ordered NiAs₀.₅P₀.₅ (P2₁/c, No. 14)
functional: r2SCAN meta-GGA
plasma frequency: 2.71 eV
rms Fermi velocity: 3.21 ×10⁵ m/s
resistivity times mean free path: 22.8 ×10⁻¹⁶ Ω m²
lowest plasma frequency: 2.46 eV
highest plasma frequency: 2.90 eV
resistivity times mean free path along best axis: 20.2 ×10⁻¹⁶ Ω m²

VLi₂NaS₄ (I4̄2m, No. 121)
functional: r2SCAN meta-GGA
volume: 21.9 Å³/atom

GaZr₃O (Cmcm, No. 63)
functional: r2SCAN meta-GGA
quadrupole coupling size (O): 1.10 MHz
highest NQR line (O): 0.324 MHz

V₈K₂O₂₁ (C2/m, No. 12)
functional: r2SCAN meta-GGA
energy above hull: 6 meV/atom
cohesive energy: 5.69 eV/atom
density: 3.44 g/cm³